{"formula": "tetragonal Mn2PtGa", "sg": "I-4m2", "xc": "DFT (PBE)", "volume [Å³/atom]": 13.9}
{"formula": "Li3CoO4", "sg": "P2/c", "xc": "r²SCAN+U+rVV10", "formation energy [eV/atom]": -1.58}
{"formula": "GdReO4Br2", "sg": "I-4m2", "xc": "r²SCAN+rVV10", "largest atomic moment [μB]": 6.90, "magnetisation [T]": 0.00, "lead of parallel spins over the best other order [meV per magnetic atom]": -1}
{"formula": "Cr3Zr4S8", "sg": "P-3m1", "xc": "r2SCAN meta-GGA", "density [g/cm³]": 4.78, "energy above competing phases [meV/atom]": 33, "cohesive energy [eV/atom]": 5.24, "states at Fermi level [per eV per atom]": 0.31}
{"formula": "TlCaI3", "sg": "R3c", "xc": "HSE06 hybrid DFT", "theoretical least direct gap [eV]": 4.50}
{"formula": "KCuCoF7", "sg": "P21", "xc": "r²SCAN+U", "largest atomic moment [μB]": 3.04, "magnetisation [T]": 0.18, "lead of parallel spins over the best other order [meV per magnetic atom]": -133}
{"formula": "spinel Co2GeO4", "xc": "r²SCAN+U", "density [g/cm³]": 5.84, "energy above competing phases [meV/atom]": -14}
{"formula": "BeRuS2", "sg": "P3m1", "xc": "r²SCANh", "theoretical band gap [eV]": 1.56}
{"formula": "Cu3NiS4", "sg": "P-43m", "xc": "r2SCAN meta-GGA", "remark": "the magnetic order is undecided", "largest atomic moment [μB]": 0.80, "magnetisation [T]": 0.00, "size of the spin polarisation at Fermi level [%]": 0.0, "lead of parallel spins over the best other order [meV per magnetic atom]": -0.7}
{"formula": "ZrPd2Cd", "sg": "Fm-3m", "xc": "r2SCAN meta-GGA", "shear modulus [GPa]": 37, "Young's modulus [GPa]": 103}
{"formula": "Ba3CdAl2Si3", "sg": "P-62m", "xc": "r2SCAN meta-GGA", "volume [Å³/atom]": 28.7}
{"formula": "LaPdGa6", "sg": "P4/mmm", "xc": "r2SCAN meta-GGA", "bulk modulus [GPa]": 87}
{"formula": "RbCu2O3", "sg": "I41/amd", "xc": "r2SCAN meta-GGA", "density [g/cm³]": 5.00, "cohesive energy [eV/atom]": 3.80, "states at Fermi level [per eV per atom]": 0.207}
{"formula": "BiSF", "sg": "P63/mmc", "xc": "r2SCAN meta-GGA", "magnetic moment [μB/atom]": 0.00}
{"formula": "AgHg2O2Cl", "sg": "P6222", "xc": "r²SCAN+rVV10", "density [g/cm³]": 8.13, "energy above competing phases [meV/atom]": 50, "cohesive energy [eV/atom]": 2.42}
{"formula": "MnTaO3F", "sg": "Cc", "xc": "HSE06 hybrid DFT", "magnetic moment [μB/atom]": 0.00}